DFT results

| Compound | Symmetry | Case | Functional | Remark | Result |
|---|---|---|---|---|---|
| palladium monotelluride | P63mc, #186 | - | rSCAN | - | electronic DOS in a window of about ±0.2 eV centered on the Fermi energy 0.823 states/eV per atom; energy difference ΔE with respect to the P63/mmc phase 204.2 meV/atom |
| titanium diselenide | R3m, #160 | at p = 0.5 GPa | r2SCAN | - | electronic DOS in a window of about ±0.2 eV centered on the Fermi energy 0.537 states/eV per atom; mean magnitude of the group velocity on the Fermi surface 1.446 10⁵ m/s |
| U2CoPtPb | Pmc21, #26 | - | PBEsol | - | electronic DOS in a window of about ±0.2 eV centered on the Fermi energy 2.167 states/eV per atom; degree of spin polarisation around EF 67.73 %; highest spin moment of any atom 1.449 μB |
| Sn2ZrS3Te3 | P3m1, #156 | - | rev-vdW-DF2 | - | electronic DOS in a window of about ±0.2 eV centered on the Fermi energy 0.349 states/eV per atom |
| IrPtNi2Al4 | I4mm, #107 | - | r²SCAN-L | - | electronic DOS in a window of about ±0.2 eV centered on the Fermi energy 0.455 states/eV per atom |
| 1T-silicon ditelluride | - | -2.4% uniaxial deformation along [1-100] | MN15-L | - | electronic DOS in a window of about ±0.2 eV centered on the Fermi energy 0.329 states/eV per atom; mean magnitude of the group velocity on the Fermi surface 4.901 10⁵ m/s |
| Hf5Zn2Al | I4/mmm, #139 | - | optB88-vdW | - | electronic DOS in a window of about ±0.2 eV centered on the Fermi energy 0.843 states/eV per atom |
| 1T-niobium disulfide | P-3m1, #164 | +2.4% uniaxial deformation along [1-100] | r²SCAN+D3(BJ) | - | electronic DOS in a window of about ±0.2 eV centered on the Fermi energy 0.619 states/eV per atom; mean magnitude of the group velocity on the Fermi surface 4.454 10⁵ m/s; energy relative to the unstrained structure 4.646 meV/atom; uniaxial tensile stress (negative in compression) 3.382 GPa |
| NbSn2S5Se | P3m1, #156 | -1.5% uniaxial deformation along [11-20] | rev-vdW-DF2 | - | electronic DOS in a window of about ±0.2 eV centered on the Fermi energy 0.272 states/eV per atom; energy relative to the unstrained structure 1.978 meV/atom; uniaxial tensile stress (negative in compression) -1.887 GPa |
| InSbSTe2 | Cm | on the lattice of BiSbSTe2 | PBEsol | - | electronic DOS in a window of about ±0.2 eV centered on the Fermi energy 0.505 states/eV per atom |
| HfRh4In2Si | P4/mmm, #123 | under biaxial strain of +1% in the (001) plane | HSE06 | - | electronic DOS in a window of about ±0.2 eV centered on the Fermi energy 0.387 states/eV per atom; energy relative to the unstrained structure 2.613 meV/atom; mean biaxial stress (tension positive) 2.613 GPa |
| CaPdGaGe | R3m, #160 | - | PBEsol+SOC | - | electronic DOS in a window of about ±0.2 eV centered on the Fermi energy 0.438 states/eV per atom; mean magnitude of the group velocity on the Fermi surface 5.974 10⁵ m/s |
| Au5In2Sn2 | P-3m1, #164 | at p = 1 GPa | LDA | doubtful: it relaxed to a cell whose proportions differ from the given one's by over 8% | electronic DOS in a window of about ±0.2 eV centered on the Fermi energy 0.304 states/eV per atom |
| Cu2ZnGeSTe3 | Cm | +2.4% biaxial strain in the (001) plane | BLYP | - | electronic DOS in a window of about ±0.2 eV centered on the Fermi energy 0.069 states/eV per atom |
| Zr3AlN | Cmcm | - | MS0 | - | electronic DOS in a window of about ±0.2 eV centered on the Fermi energy 0.533 states/eV per atom |
| Zr3S3Se2Te | P3m1, #156 | under biaxial strain of -0.8% in the (0001) plane | vdW-DF-C09 | - | electronic DOS in a window of about ±0.2 eV centered on the Fermi energy 0.201 states/eV per atom |
| Ti5Ge2Si3 | P2/m, #10 | at p = 1.5 GPa | r2SCAN | doubtful | electronic DOS in a window of about ±0.2 eV centered on the Fermi energy 0.484 states/eV per atom |
| Ca5Au4Pb | P4/mmm, #123 | - | PBEsol | doubtful | electronic DOS in a window of about ±0.2 eV centered on the Fermi energy 0.542 states/eV per atom |
| HfRhCoGa | F-43m, #216 | under +3.6% shear between [110] and [001] | r2SCAN | - | electronic DOS in a window of about ±0.2 eV centered on the Fermi energy 0.281 states/eV per atom; mean magnitude of the group velocity on the Fermi surface 4.936 10⁵ m/s; degree of spin polarisation around EF 89.44 %; highest spin moment of any atom 1.186 μB |
| Y2BiO2 | I4/mmm, #139 | +3.6% uniaxial deformation along [100] | OFR2 | - | electronic DOS in a window of about ±0.2 eV centered on the Fermi energy 0.133 states/eV per atom |
| LuNi2 Laves phase | Fd-3m | - | LAK | - | electronic DOS in a window of about ±0.2 eV centered on the Fermi energy 0.613 states/eV per atom |
| zirconium nitride | P63/mmc, #194 | - | PBEsol | - | electronic DOS in a window of about ±0.2 eV centered on the Fermi energy 0.220 states/eV per atom |
| Sc6CN2 | C2/m, #12 | - | BLYP | - | electronic DOS in a window of about ±0.2 eV centered on the Fermi energy 0.663 states/eV per atom |
| In4N2PAs | P3m1 | - | r2SCAN | - | electronic DOS in a window of about ±0.2 eV centered on the Fermi energy 0.093 states/eV per atom |